First-principles data

tetragonal GeO2, Au_i diffusion, path: the lowest for long-range travel along one line, charge +3 by DFT-HSE06 (remark: not checked against measurements) -> lowest principal value of the saddle's elastic dipole less the ground state's orientation average (positive if it expands the crystal) -26.8 eV, middle principal value of the saddle's elastic dipole less the ground state's orientation average (positive if it expands the crystal) 10.8 eV, highest principal value of the saddle's elastic dipole less the ground state's orientation average (positive if it expands the crystal) 10.8 eV
zinc-blende InP, Sn_i diffusion, path: the lowest for long-range travel, charge 0 by DFT-r2SCAN (remark: a rival form or path lies close; this method missed its lab check) -> lowest principal value of the saddle's elastic dipole less the ground state's orientation average (positive if it expands the crystal) -2.0 eV, middle principal value of the saddle's elastic dipole less the ground state's orientation average (positive if it expands the crystal) -0.9 eV, highest principal value of the saddle's elastic dipole less the ground state's orientation average (positive if it expands the crystal) 3.1 eV